Formula	Method	Bulk modulus K [GPa]
NiAs-type PtBi	DFT-PBEsol	123